| Formula | Space group | Case | Method | Volume [Å³ per atom] |
|---|---|---|---|---|
| Ge5Si | Imm2 | +1.5% biaxial strain in the (001) plane | PBEsol | 22.7 |